Compound	Symmetry	System	Method	Result
CeNiCd	P-62m	-	SG4	calculated band gap 0.0 eV
Ta3MoCo2Cu2	P4mm	-	PBEsol	magnetic moment 0.1 μB per atom
hafnium tungsten nitride HfW2N	No. 129	-	r2SCAN	bulk modulus 289 GPa
V2GaC	P63/mmc	+1.2% biaxial strain in the (10-10) plane	HSE06	density of states within about 0.2 eV of the Fermi level 0.421 states/eV per atom; energy relative to the unstrained cell 4.464 meV/atom; mean in-plane stress, positive in tension 4.967 GPa
yttrium platinum germanide YPt2Ge2	No. 129	at p = 6 GPa	r2SCAN	calculated band gap 0.0 eV
Ta-Nb-Ni compound Ta2Nb2Ni5	No. 71	-	r2SCAN	density 11.29 g/cm³; mean distance to the nearest neighbour 2.574 Å; lattice constant a 3.611 Å; lattice constant b 8.242 Å; lattice constant c 8.314 Å; mean distance from the Ni site to its 12 nearest neighbours 2.651 Å
HfSn2Se6	R-3	-2% biaxial strain in the (0001) plane	rev-vdW-DF2	energy relative to the unstrained cell 6.251 meV/atom; mean in-plane stress, positive in tension -2.067 GPa
Ta-Pt compound Ta8Pt	No. 139	-	PET-MAD-S 1.6 (machine-learned potential)	elastic constant C44 64.73 GPa; Poisson's ratio (Hill average) 0.344; longitudinal speed of sound in a polycrystal 3.617 km/s; transverse speed of sound in a polycrystal 1.764 km/s; elastic Debye temperature 226.9 K
tin telluride SnTe2	No. 140	-	HSE06	calculated band gap 0.0 eV
tungsten gallium chloride WGaCl6	No. 216	-	r2SCAN	density of states within about 0.2 eV of the Fermi level 1.003 states/eV per atom
Ti-V-Sn compound Ti2VSn	No. 131	-	PBEsol	magnetic moment 0.0 μB per atom
tantalum vanadium molybdenum carbide Ta3VMoC5	No. 8	-	r2SCAN+SOC	density of states within about 0.2 eV of the Fermi level 0.367 states/eV per atom
C6NbSi3Ti2	No. 156	-	PET-OMat-S (machine-learned potential)	shear modulus (Hill average) 72.53 GPa; Young's modulus (Hill average) 191.4 GPa; elastic constant C11 313.1 GPa; elastic constant C12 104.2 GPa; elastic constant C13 105.7 GPa; elastic constant C33 336.0 GPa
double perovskite AlO6Sr2Ta	No. 225	-2% uniaxial deformation along [110]	r2SCAN	onset of strong absorption (10 per μm) 4.885 eV; reflectance at 589 nm 12.64 %; refractive index at 589 nm 2.103; extinction coefficient at 589 nm 0.000; refractive index at 193 nm 1.640; extinction coefficient at 193 nm 0.859
Ca5Bi2O2	P4/mmm	-	SevenNet-0 (machine-learned potential)	bulk modulus 49 GPa
Cd4HgZnS6	P3m1	-	HSE06	calculated band gap 1.7 eV